First-principles data

HISS run on (110) orthorhombic Nb1 Pd1 Si1 surface [Pnma], film 9.7 angstroms in thickness finished: density of states within about 0.2 eV of the Fermi energy = 0.439 states/eV per atom
PBEsol run on tetragonal Al5 Ni1 Pd4 [P4/mmm] finished: density of states within about 0.2 eV of the Fermi energy = 0.326 states/eV per atom, arithmetic mean of the Voigt and Reuss shear moduli = 60.50 GPa, E_VRH = 162.4 GPa, elastic constant C11 = 214.2 GPa, elastic constant C12 = 143.6 GPa, elastic constant C13 = 155.1 GPa
PBEsol run on tetragonal ordered Sr0.75Ca0.25Ag [P4/mmm], indium atom occupying a silver lattice site, 1/16 substitution finished: density of states within about 0.4 eV of the Fermi energy = 0.674 states/eV per atom
HSE06 run on orthorhombic Ca2 O1 S3 Sn1 [Pmc21] finished: formation energy per atom = -1.56 eV/atom